Calculated properties

Compound & Symmetry & Case & Method & Remark & Average electron effective mass [mₑ] & experiment \\
\hline
Bi₂FeAlO₆ & R3 & +3% biaxial strain in the (0001) plane & vdW-DF-cx & not the ground state & 3.62 & - \\
Ge₂TiSnO₆ & P4mm & - & WC & - & 0.48 & - \\
ordered WS₀.₂₅Se₁.₇₅ & Pm & +3.6% shear strain between [010] and [001] & GFN1-xTB (tight binding) & doubtful & 0.57 & - \\
lead zirconate & P4mm & - & r²SCAN & - & 0.33 & - \\
LaOH & Fddd & - & GGA-PBEsol & - & 0.55 & - \\
SnO & Pmn21 & -1% biaxial strain in the (010) plane & rVV10 & - & 0.33 & - \\
SnZr₃O₈ & Amm2 & on the lattice of CeZr3O8 & rev-vdW-DF2 & - & 0.62 & - \\
ordered Rb₁.₅K₁.₅CuO & P4̄m2 & - & GGA-PBE & doubtful: the gap is so narrow that the bands may be inverted & 0.32 & - \\
GaB2N2As & Cm & +2.4% biaxial strain in the (001) plane & DFT-LDA & doubtful & 0.36 & - \\
Sn₂SbTaO₆ & Pmm2 & - & r2SCAN+rVV10 & - & 0.64 & - \\
Sn3GeSi2N8 & Pm & -1% biaxial strain in the (001) plane & GGA-PBE & - & 0.23 & - \\
PbHgSe₂ & R3m & - & DFT-LDA & doubtful & 0.29 & - \\
SnSi3O8 & P3m1 & on the lattice of GeSi3O8 & r2SCAN+rVV10 & - & 0.76 & - \\
α-gallium nitride & - & +1% uniaxial strain along [11-20] & GGA-PBE & - & 0.15 & unstrained GaN (P63mc): electron mass = 0.2 m_e \\
ordered Mg₀.₂₅Cd₀.₃₇₅Hg₀.₃₇₅Te & P222 & - & vdW-DF-cx & - & 0.05 & - \\
rock salt magnesium selenide & Fm3̄m & - & WC & - & 0.27 & - \\